DFT results

FePtNi6 in P4/mmm, +2% uniaxial strain along [100] | PBEsol | volume 11 Å³ per atom